First-principles data

[MS2] BaSr2Mg intermetallic (space group No. 99) (remark: doubtful: it includes the strain energy of another functional's geometry): formation energy per atom = -0.02 eV atom⁻¹
[hybrid DFT (HSE06)] CaRhSiN (space group No. 129): formation energy per atom = -1.16 eV atom⁻¹
[DFT-LDA] Sc2ZrIn intermetallic (space group No. 123): formation energy per atom = -0.30 eV atom⁻¹
[DFT-LDA] Tl2BiAsTe4 (space group P2/m): formation energy per atom = -0.16 eV atom⁻¹
[BEEF-vdW] H2Hg2O3 (space group No. 164): formation energy per atom = -0.43 eV atom⁻¹
[DFT (PBEsol)] strontium gallium sulfide SrGa4S7 (space group No. 15): formation energy per atom = -0.95 eV atom⁻¹
[vdW-DF3-opt2] Y2PtPd (space group Fm-3m): formation energy per atom = -1.09 eV atom⁻¹
[MACE-MPA-0 (machine-learned potential)] vanadium silicide VSi (space group No. 198): formation energy per atom = -0.43 eV atom⁻¹
[PET-OMAD-S (machine-learned potential)] hafnium telluride HfTe4 (space group No. 124): formation energy per atom = -0.55 eV atom⁻¹
[MACE-MPA-0+D3(BJ) (machine-learned potential)] CsLiSnBr4Cl2 (space group C2): formation energy per atom = -1.49 eV atom⁻¹
[PET-OMAD-S (machine-learned potential)] Si2GeAl (space group No. 8): formation energy per atom = 0.17 eV atom⁻¹
[optB86b-vdW] La2Au3Ag intermetallic (space group No. 25) (remark: doubtful: it includes the strain energy of another functional's geometry): formation energy per atom = -0.71 eV atom⁻¹
[PET-MAD-S 1.6 (machine-learned potential)] ordered Ge0.8Sn0.2Te (space group No. 166): formation energy per atom = -0.06 eV atom⁻¹
[PET-OMAD-S (machine-learned potential)] lanthanum indium selenide LaInSe2 (space group No. 11): formation energy per atom = -1.32 eV atom⁻¹
[MACE-MPA-0 (machine-learned potential)] gold tin antimonide Au2SnSb (space group No. 166): formation energy per atom = -0.10 eV atom⁻¹
[hybrid DFT (HSE06)] indium bismuth oxide InBiO4 (space group No. 63): formation energy per atom = -0.89 eV atom⁻¹